DFT results

fcc Sn(311) surface, film 8.6 angstroms in thickness | PBEsol (remark: doubtful: the cells may differ in a second way, such as a distortion that only some of them made, so their differences needn't come from the stated change) | γ_surf 0.5 J m-2 [measured: Sn (I41/amd): mean surface energy 0.685 J/m² (solid-vapour, at the melting point)]
ZrTaC2(110) surface [P4/mmm, No. 123], film 9.2 angstroms in thickness | LDA (remark: doubtful: it includes the strain energy of another functional's geometry) | γ_surf 1.8 J m-2
TiNbC2(11-20) surface [R-3m, No. 166], film 4.6 angstroms in thickness | PET-OMAD-S (machine-learned potential) | γ_surf 3.8 J m-2
AlB2N2P(100) surface [Imm2, No. 44], film 3.8 angstroms in thickness | PBEsol | γ_surf 2.3 J m-2
TiCrAlC(10-10) surface [P-3m1, No. 164], film 10.3 angstroms in thickness | MACE-MPA-0 (machine-learned potential) | γ_surf 2.7 J m-2
MnFe3 [R-3m], (11-20) surface, 4.8 Å film | PET-OMat-S (machine-learned potential) | γ_surf 2.6 J m-2
Li2ScInO4 [I-4m2], (100) surface, 10.6 Å film | PBEsol | γ_surf 0.9 J m-2
ilmenite-type ZnGeO3 [R-3], (11-20) surface, 10.0 Å film | vdW-DF (remark: doubtful: it includes the strain energy of another functional's geometry) | γ_surf 1.3 J m-2
epsilon-TiH2(101) surface, film 10.2 angstroms in thickness | PBE | γ_surf 1.3 J m-2
ScInO3(11-20) surface [R-3, No. 148], film 10.7 angstroms in thickness | r²SCAN | γ_surf 1.6 J m-2
fcc Li(001) surface, film 15.1 angstroms in thickness | PET-OMat-S (machine-learned potential) | γ_surf 0.4 J m-2
VCo3 [I4/mmm], (100) surface, 5.2 Å film | LDA (remark: doubtful: it includes the strain energy of another functional's geometry) | γ_surf 3.9 J m-2
RuB2 [Pmmn], (100) surface, 4.3 Å film | PW91 (remark: doubtful: it includes the strain energy of another functional's geometry) | γ_surf 2.7 J m-2
MnP-type WP(100) surface [Pnma, No. 62], film 11.5 angstroms in thickness | PBE+rVV10L (remark: doubtful: it includes the strain energy of another functional's geometry) | γ_surf 2.6 J m-2
MoSi2-type Au2Al(110) surface, film 4.7 angstroms in thickness | PET-OMAD-S (machine-learned potential) | γ_surf 0.8 J m-2
Ti2CN(11-20) surface [R-3m, No. 166], film 6.0 angstroms in thickness | PBEsol | γ_surf 3.5 J m-2